Simulation summary

P1 Pb1 Pd5 [P4/mmm] / r2SCAN meta-GGA / Re(ε) at 633 nm: -5.6 / ε″(633 nm): 27
Ag2 B1 Se4 Sr1 [I222] / r2SCAN meta-GGA / Re(ε) at 633 nm: 3.5 / ε″(633 nm): 1.7
B4 Mn5 Sc2 [Fmmm] / r2SCAN meta-GGA / Re(ε) at 633 nm: 1.7 / ε″(633 nm): 21
As1 Ni2 Te1 [P-6m2] / r2SCAN meta-GGA / Re(ε) at 633 nm: -10 / ε″(633 nm): 14
Ge1 La1 Se1 Y1 [R3m] / r2SCAN+rVV10 / Re(ε) at 633 nm: 4.5 / ε″(633 nm): 8.8
Ag1 Ir1 Sc2 [Fm-3m] / r2SCAN meta-GGA / Re(ε) at 633 nm: -3.2 / ε″(633 nm): 13
Co1 Mg1 Rh2 [P4/mmm] / r2SCAN meta-GGA / Re(ε) at 633 nm: -6.2 / ε″(633 nm): 29
Fe1 Ga3 Ta2 [P63/mmc] / r2SCAN meta-GGA / Re(ε) at 633 nm: 5.1 / ε″(633 nm): 19